Calculations on the reaction [C11H19O2]* + HfCl4 → Cl* + [C11H19O2]HfCl3* at a full inhibitor layer of 2,2,6,6-tetramethyl-3,5-heptanedione (enol) (bound by Hthd + OH* → C11H19O2* + H2O; 1.7 per nm²) on a-HfO2 with a surface OH coverage of 6.7 per nm² (1.19 nm² supercell, gas pressure 10 Pa) with transition-state theory on HSE06-D3(BJ)//r2SCAN+rVV10 (remark: not checked against measurements; an unconfirmed saddle; in the adsorbed product the ligand only bridges to the surface; one patch of a glass that a learned potential made; with estimated vibrations) yield a log10 of the reverse rate constant in s⁻¹ (250 °C) of 3.6.
With transition-state theory on rev-vdW-DF2//r2SCAN+rVV10, we obtain for the reaction [C6H13S]* + Ru(tmm)(CO)3 → [C6H13S]Ru(tmm)(CO)2* + CO (Ru(tmm)(CO)3 = tricarbonyl(trimethylenemethane)ruthenium) at a full inhibitor layer of hexanethiol (bound by HexSH → C6H13S* + ½ H2; 5.7 per nm²) on bare Ru(0001) surface (1.57 nm² supercell, gas pressure 10 Pa) (remark: not checked against measurements; a higher saddle may lie on the way; a spectator ligand has slipped on or left its metal; from a constrained structure, not a true saddle; with estimated vibrations) a log10 of the reverse rate constant in s⁻¹ (250 °C) of -1.4.
With transition-state theory on rev-vdW-DF2//r2SCAN+rVV10, we obtain for the reaction MoO2(acac)2 → C10H13MoO6* + H* (by C-H scission; MoO2(acac)2 = bis(acetylacetonato)dioxomolybdenum) on bare Mo(110) surface (1.54 nm² supercell, gas pressure 10 Pa) (remark: this method missed its lab check on sticking probabilities; other bonds change too) a log10 of the reverse rate constant in s⁻¹ (250 °C) of 5.0 and a log10 of the reaction probability per collision (250 °C) of 0.0.
With transition-state theory on r2SCAN+rVV10, we obtain for the reaction MoO2(acac)2 → C10H13MoO6* + H* (by C-H scission; MoO2(acac)2 = bis(acetylacetonato)dioxomolybdenum) on bare W(110) surface (1.48 nm² supercell, gas pressure 10 Pa) (remark: this method missed its lab check on sticking probabilities; other bonds change too) a log10 of the reverse rate constant in s⁻¹ (250 °C) of 3.4 and a log10 of the reaction probability per collision (250 °C) of 0.0.
Calculations on the reaction [CHO2]* + MoO2Cl2 → Cl* + [CHO2]MoO2Cl* at a full inhibitor layer of HCOOH (bound by HCOOH → CHO2* + ½ H2; 5.6 per nm²) on bare TiN(100) (1.78 nm² cell, gas at 10 Pa) with transition-state theory on rev-vdW-DF2//r2SCAN+rVV10 (remark: not checked against measurements; from a constrained structure, not a true saddle; in the adsorbed product the ligand only bridges to the surface; the constraint may raise the top; with estimated vibrations) yield a log10 of the reverse rate constant in s⁻¹ (400 °C) of 8.3.
Calculations on the reaction Hf(NO3)4 → HfN4O12* (with its ring open) at a full inhibitor layer of butanethiol (bound by BuSH → C4H9S* + ½ H2; 6.1 per nm²) on bare Cu(111) surface (1.48 nm² supercell, gas pressure 10 Pa) with transition-state theory on rev-vdW-DF2//r2SCAN+rVV10 (remark: not checked against measurements; a higher saddle may lie on the way; a product has no bond to the surface, and might desorb; a surface atom is drawn up, over an unknown barrier; an unconfirmed saddle; with estimated vibrations) yield a log10 of the reverse rate constant in s⁻¹ (250 °C) of -2.0.